Simulation summary

crystal & space group & method & direction-averaged CLTE at 300 K (full QHA with r2SCAN) [×10⁻⁶ K⁻¹] & degree of cancellation of the positive thermal expansivity contribution by negative-γ phonon modes at T = 300 K (r2SCAN meta-GGA) [%] & measured \\
\hline
trigonal ordered Mg0.5Zn0.5O & P3m1 & r2SCAN & 4.5 & 22 & - \\
rhombohedral Sb1 Se1 Y2 & R-3m & r2SCAN & 12.5 & 0.00 & - \\
NiPdTe & Pnma & r2SCAN & 18.7 & 0.00 & - \\
rhombohedral Hf3 N8 Sc5 & R-3m & r2SCAN & 7.0 & 0.00 & - \\
monoclinic O7 Sc2 Ti2 & C2/m & r2SCAN & 2.7 & 45 & - \\
Mo2NiB2 & Immm & r2SCAN & 6.1 & 0.00 & - \\
orthorhombic Ge1 Hf1 Mo1 & Pnma & r2SCAN & 7.3 & 0.00 & - \\
pyrochlore La2Hf2O7 & Fd-3m & r2SCAN & 9.6 & 0.00 & linear thermal expansion coefficient 8.76 10⁻⁶/K \\
MnPd2 & Pnma & r2SCAN & 14.0 & 0.00 & - \\
orthorhombic N1 Si1 Ti3 & Cmcm & r2SCAN & 7.3 & 0.00 & - \\
trigonal Hf2 N3 Sc1 & P-3m1 & r2SCAN & 6.9 & 0.00 & - \\
alpha-Ti & P63/mmc & r2SCAN & 7.7 & 0.00 & linear thermal expansion coefficient 8.5 10⁻⁶/K (hexagonal) \\